Y2TiTe4 (C2/m) by r2SCAN+rVV10 -> electron density of states mass 1.7 m_e, effective density of conduction states at 300 K 5.4e+19 per cm³, distance to the next conduction band of its spin 0.13 eV, hole mass 1.0 m_e, hole density of states mass 1.1 m_e, effective density of valence states at 300 K 2.7e+19 per cm³